Computed values

- amorphous InGaZnO4 cooled from the melt at 3 K/ps, O atom (of a hydroxyl; neighbours Ga at 1.88 Å (which has 4 O), Zn at 2.09 Å (4 O), Zn at 2.39 Å (4 O); H at 0.974 Å; 0.97 Å from the defect) at interstitial H (charge +1; as a hydroxyl; nearest metals Zn at 2.6 Å, Ga at 2.6 Å, Zn at 2.7 Å, In at 2.8 Å and In at 3.2 Å): LAK on r²SCAN geometries (remark: such values missed their lab check; a learned potential made the glass; includes a lasting rearrangement of the glass) ¹⁷O C_Q -6.28 MHz, asymmetry η_Q of the quadrupole coupling tensor 0.49